orthorhombic Sr2Rh3Ge2 (Pmma, orthorhombic) by r2SCAN meta-GGA -> absorption cross section per particle volume (C_abs/V) for a small sphere immersed in water, 400 to 700 nm 18 μm²/μm³, absorption cross section per particle volume (C_abs/V) for a small sphere immersed in water, 700 to 1350 nm 4.8 μm²/μm³
tetragonal Rb (I4/mmm, tetragonal) by r2SCAN meta-GGA -> absorption cross section per particle volume (C_abs/V) for a small sphere immersed in water, 400 to 700 nm 36 μm²/μm³, absorption cross section per particle volume (C_abs/V) for a small sphere immersed in water, 700 to 1350 nm 66 μm²/μm³
tetragonal Ti5MnRu4 (P4/mmm, tetragonal) by r2SCAN meta-GGA -> absorption cross section per particle volume (C_abs/V) for a small sphere immersed in water, 400 to 700 nm 7.1 μm²/μm³, absorption cross section per particle volume (C_abs/V) for a small sphere immersed in water, 700 to 1350 nm 3.3 μm²/μm³
tetragonal LaPdSiN (P4/nmm, tetragonal) by r2SCAN meta-GGA -> absorption cross section per particle volume (C_abs/V) for a small sphere immersed in water, 400 to 700 nm 17 μm²/μm³, absorption cross section per particle volume (C_abs/V) for a small sphere immersed in water, 700 to 1350 nm 15 μm²/μm³
MnPt5Ge (P4/mmm) by r2SCAN meta-GGA -> absorption cross section per particle volume (C_abs/V) for a small sphere immersed in water, 400 to 700 nm 12 μm²/μm³, absorption cross section per particle volume (C_abs/V) for a small sphere immersed in water, 700 to 1350 nm 4.7 μm²/μm³
Sr2In5Ga3 (P-4m2) by r2SCAN meta-GGA -> absorption cross section per particle volume (C_abs/V) for a small sphere immersed in water, 400 to 700 nm 10 μm²/μm³, absorption cross section per particle volume (C_abs/V) for a small sphere immersed in water, 700 to 1350 nm 4.4 μm²/μm³
orthorhombic MgZr3N (Cmcm, orthorhombic) by r2SCAN meta-GGA -> absorption cross section per particle volume (C_abs/V) for a small sphere immersed in water, 400 to 700 nm 17 μm²/μm³, absorption cross section per particle volume (C_abs/V) for a small sphere immersed in water, 700 to 1350 nm 5.0 μm²/μm³
Mn2RhPt (P4/mmm) by r2SCAN meta-GGA -> absorption cross section per particle volume (C_abs/V) for a small sphere immersed in water, 400 to 700 nm 8.3 μm²/μm³, absorption cross section per particle volume (C_abs/V) for a small sphere immersed in water, 700 to 1350 nm 3.6 μm²/μm³
orthorhombic BaInGa2Sn (Imm2, orthorhombic) by r2SCAN meta-GGA -> absorption cross section per particle volume (C_abs/V) for a small sphere immersed in water, 400 to 700 nm 11 μm²/μm³, absorption cross section per particle volume (C_abs/V) for a small sphere immersed in water, 700 to 1350 nm 4.4 μm²/μm³
tetragonal LaCoNiGe2 (I-4m2, tetragonal) by r2SCAN meta-GGA -> absorption cross section per particle volume (C_abs/V) for a small sphere immersed in water, 400 to 700 nm 17 μm²/μm³, absorption cross section per particle volume (C_abs/V) for a small sphere immersed in water, 700 to 1350 nm 8.4 μm²/μm³
hexagonal LaRh3In2 (P6/mmm, hexagonal) by r2SCAN meta-GGA -> absorption cross section per particle volume (C_abs/V) for a small sphere immersed in water, 400 to 700 nm 21 μm²/μm³, absorption cross section per particle volume (C_abs/V) for a small sphere immersed in water, 700 to 1350 nm 5.2 μm²/μm³
BaAg2ZnAl (Imm2) by r2SCAN meta-GGA -> absorption cross section per particle volume (C_abs/V) for a small sphere immersed in water, 400 to 700 nm 26 μm²/μm³, absorption cross section per particle volume (C_abs/V) for a small sphere immersed in water, 700 to 1350 nm 4.1 μm²/μm³
tetragonal LaRu2Ga2B (P4/mmm, tetragonal) by r2SCAN meta-GGA -> absorption cross section per particle volume (C_abs/V) for a small sphere immersed in water, 400 to 700 nm 14 μm²/μm³, absorption cross section per particle volume (C_abs/V) for a small sphere immersed in water, 700 to 1350 nm 6.2 μm²/μm³
MgZn2Al6 (C2/m) by r2SCAN meta-GGA -> absorption cross section per particle volume (C_abs/V) for a small sphere immersed in water, 400 to 700 nm 3.7 μm²/μm³, absorption cross section per particle volume (C_abs/V) for a small sphere immersed in water, 700 to 1350 nm 1.2 μm²/μm³
tetragonal Sc5Mg2RhPt2 (P4/mbm, tetragonal) by r2SCAN meta-GGA -> absorption cross section per particle volume (C_abs/V) for a small sphere immersed in water, 400 to 700 nm 20 μm²/μm³, absorption cross section per particle volume (C_abs/V) for a small sphere immersed in water, 700 to 1350 nm 5.9 μm²/μm³
orthorhombic HfZr5Ru6 (Immm, orthorhombic) by r2SCAN meta-GGA -> absorption cross section per particle volume (C_abs/V) for a small sphere immersed in water, 400 to 700 nm 10 μm²/μm³, absorption cross section per particle volume (C_abs/V) for a small sphere immersed in water, 700 to 1350 nm 4.6 μm²/μm³